Computed values

Formula  Symmetry  Functional  Magnetization M [Bohr magnetons per atom]
B1 Be2 Li1 O4  No. 121  HSE06  0.00
Be1 Cs1 Nb1 Se4  No. 82  r2SCAN  0.00
α-magnesium antimonide  -  r2SCANh  0.00
Mg3 Ni1 O4  No. 83  r2SCAN+U  0.00
Al1 Ru4 Si1 Ti2  No. 123  r2SCAN  0.00
Ba1 Ge2 La9 S8  No. 166  r2SCAN  0.00
Sb1 Te2 Zn3  No. 36  r2SCAN+rVV10  0.00
Ni2 Re1  No. 71  r2SCAN  0.00